Calculated properties

L12 Ag$_3$Au [Pm$\bar{3}$m, #221] / LDA / average DOS within approximately ±0.2 eV of the Fermi level 0.308 states/eV per atom / average electron speed at the Fermi level 10.68 10⁵ m/s
Nb2CN [P4/mmm], +4.5% shear strain between [001] and [110] / r²SCAN+rVV10 (remark: doubtful: the differences between the cells may be largely numerical noise or rounding) / average DOS within approximately ±0.2 eV of the Fermi level 0.433 states/eV per atom